compound  symmetry  method  bulk modulus [GPa]
Cu2HgO2  C2/m, #12  r²SCAN+U  38